Ni(SeO3)2 (P21/c) by r2SCAN+U shifted to the HSE06 gap => n (λ = 589 nm, E at 24° to c) 2.60, refractive index along the b axis at 589 nm 2.62, refractive index n at 11° from [100] (λ = 589 nm) 2.87
monoclinic C₁₈H₈N₄O₂ (C2/m, #12) by r2SCAN+rVV10 shifted to the HSE06 gap => n (λ = 589 nm, E at 29° to c) 1.56, refractive index n at 32° from [100] (λ = 589 nm) 2.15, refractive index along the b axis at 589 nm 2.64
trigonal PbZn₂F₆ (P3̄1m, #162) by r2SCAN shifted to the HSE06 gap + spin-orbit coupling => ordinary refractive index at 589 nm 1.65, n (E ∥ c, λ = 589 nm) 1.66
CaGeIrO6 (P-31c) by r2SCAN shifted to the HSE06 gap => ordinary refractive index at 589 nm 3.62, n (E ∥ c, λ = 589 nm) 2.46
rhombohedral ordered Na₀.₅Li₀.₅GeCl₃ (R3, #146) by r2SCAN+rVV10 shifted to the HSE06 gap => ordinary refractive index at 589 nm 1.89, n (E ∥ c, λ = 589 nm) 1.86
monoclinic Cs₂NaCoO₄ (P2₁/m, #11) by r2SCAN+U shifted to the HSE06 gap => refractive index along the b axis at 589 nm 1.98, refractive index n at 24° from [100] (λ = 589 nm) 2.00, n (λ = 589 nm, E at 27° to c) 2.06
monoclinic C₆H₇NS (Pc, #7) by r2SCAN+rVV10 shifted to the HSE06 gap => n (λ = 589 nm, E at 8° to c) 1.72, refractive index along the b axis at 589 nm 1.90, refractive index at 589 nm nearly normal to the bc plane 2.18
orthorhombic La₂FeN₃ (Immm, #71) by r2SCAN shifted to the HSE06 gap => na(589 nm) 2.74, refractive index along the b axis at 589 nm 5.31, n (E ∥ c, λ = 589 nm) 4.35
rhombohedral CrVS₃ (R3̄, #148) by r2SCAN shifted to the HSE06 gap => ordinary refractive index at 589 nm 3.79, n (E ∥ c, λ = 589 nm) 3.44
rhombohedral Sr₆InCr(BO₃)₆ (R3̄, #148) by r2SCAN+U shifted to the HSE06 gap => ordinary refractive index at 589 nm 1.75, n (E ∥ c, λ = 589 nm) 1.77
orthorhombic Na₂PdO₂ (Cmc2₁, #36) by r2SCAN shifted to the HSE06 gap => na(589 nm) 2.20, refractive index along the b axis at 589 nm 2.03, n (E ∥ c, λ = 589 nm) 1.96
tetragonal PbCuSF (P4/nmm, #129) by r2SCAN shifted to the HSE06 gap => ordinary refractive index at 589 nm 3.38, n (E ∥ c, λ = 589 nm) 2.80
Tl2CuCl2F2 (Cmce) by r2SCAN+rVV10 shifted to the HSE06 gap => na(589 nm) 2.28, refractive index along the b axis at 589 nm 2.03, n (E ∥ c, λ = 589 nm) 2.03
monoclinic RbCeSi₂O₆ (C2/c, #15) by r2SCAN+U shifted to the HSE06 gap => n (λ = 589 nm, E at 29° to c) 1.63, refractive index n at 38° from [100] (λ = 589 nm) 1.68, refractive index along the b axis at 589 nm 1.68
Sr4SnO6 (R-3c) by r2SCAN shifted to the HSE06 gap => ordinary refractive index at 589 nm 1.89, n (E ∥ c, λ = 589 nm) 1.91
orthorhombic Mg₂UTeO₈ (Cmmm, #65) by r2SCAN shifted to the HSE06 gap => na(589 nm) 2.06, refractive index along the b axis at 589 nm 1.87, n (E ∥ c, λ = 589 nm) 2.13
monoclinic LaCuTeSe (P2₁/c, #14) by r2SCAN+rVV10 shifted to the HSE06 gap => refractive index n at 17° from [100] (λ = 589 nm) 3.61, n (λ = 589 nm, E at 12° to c) 4.06, refractive index along the b axis at 589 nm 4.07
monoclinic Sr₇Mn₇O₂₀ (P2/m, #10) by r2SCAN+U shifted to the HSE06 gap => refractive index n at 27° from [100] (λ = 589 nm) 2.89, refractive index along the b axis at 589 nm 2.93, n (λ = 589 nm, E at 18° to c) 6.53
rhombohedral TlPuCl₆ (R3̄, #148) by r2SCAN+rVV10 shifted to the HSE06 gap => ordinary refractive index at 589 nm 2.06, n (E ∥ c, λ = 589 nm) 2.13
tetragonal AgZn₂GaTe₄ (I4̄2m, #121) by r2SCAN+rVV10 shifted to the HSE06 gap => ordinary refractive index at 589 nm 3.34, n (E ∥ c, λ = 589 nm) 3.32
orthorhombic C₁₀H₁₀BiN₁₁ (Cmc2₁, #36) by r2SCAN shifted to the HSE06 gap + spin-orbit coupling => na(589 nm) 2.18, refractive index along the b axis at 589 nm 1.94, n (E ∥ c, λ = 589 nm) 1.88
monoclinic K₂Na₃P₃O₁₀ (C2/c, #15) by r2SCAN shifted to the HSE06 gap => refractive index at 589 nm approximately along c* 1.51, refractive index along the b axis at 589 nm 1.53, refractive index n at 7° from [100] (λ = 589 nm) 1.53
triclinic Tl₃B₃S₁₀ (P1̄, #2) by r2SCAN shifted to the HSE06 gap => n (λ = 589 nm, E at 50° to c) 2.49, refractive index n at 21° from [100] (λ = 589 nm) 2.51, n (λ = 589 nm, E at 40° to c) 2.73
triclinic C₉H₁₀EuNO₁₂ (P1̄, #2) by r2SCAN+rVV10 shifted to the HSE06 gap => real part of the refractive index at 589 nm with the electric field 49° off the b axis 1.57, refractive index n at 46° from [100] (λ = 589 nm) 1.75, real part of the refractive index at 589 nm with the electric field 41° off the b axis 1.80